Calculated properties

I6 Li1 Rb1 Te1 [P312, No. 149] by r2SCAN => density 3.927 g/cm³, mean distance to the nearest neighbour 3.049 Å, lattice constant a 7.649 Å, lattice constant c 8.190 Å, mean distance from the I site to its 2 nearest neighbours 2.974 Å
niobium vanadium ruthenium carbide NbVRuC [P-3m1, No. 164] by r2SCAN => density 8.466 g/cm³, mean distance to the nearest neighbour 2.235 Å, lattice constant a 2.968 Å, lattice constant c 13.21 Å, mean distance from the Nb site to its 3 nearest neighbours 2.148 Å
double perovskite Cs2AgInF6 [Fm-3m, No. 225] by HSE06 => density 5.218 g/cm³, mean distance to the nearest neighbour 2.361 Å, lattice constant a 9.153 Å, mean distance from the Ag site to its 6 nearest neighbours 2.486 Å
Fr2K2BrCl3 [Pm] by r2SCAN => density 3.756 g/cm³, mean distance to the nearest neighbour 3.298 Å, lattice constant a 8.245 Å, lattice constant b 4.756 Å, lattice constant c 8.468 Å, β of the conventional cell 108.9 °